When MgZn5S6 (space group Cm) (at 4 GPa) is calculated with DFT (PBE), the orientationally averaged effective hole mass (harmonic average) is 0.507 m0.